First-principles data

formula	symmetry	method	heat of formation [eV/atom]
orthorhombic BaPbO$_{3}$	Imma	DFT (PBEsol)	-1.8